Computed values

Formula  System  Theory  Remark  Result
Mo(110) slab with a p(2×1) array of O adatoms in threefold-coordinated hollows (½ monolayer)  C atom (bonded to O and 2 C) of intact adsorbed acetone, adsorbate coverage of 0.89 per nm²  RPBE ΔSCF on r2SCAN+rVV10 geometries  -  core-level C 1s binding energy (from the Fermi level, calibrated to one measured line) 285.43 eV
dried amorphous SiO2, with strained, exposed Si and 1.4 free OH per nm²  C atom (in CF2; bonded to 2 F, and to O and Si of the surface) of reacted CF2 (inserted into a surface Si-O bond), coverage 0.69 per nm²  r2SCAN ΔSCF on r2SCAN+rVV10 geometries  its lab check passed, but had no case like this; one small patch, and a learned potential made the glass; the surface is metastable, as it has a lower form; other products may be lower  core-level C 1s binding energy (from the vacuum level of the adsorbate-free surface, calibrated to one measured line) 296.48 eV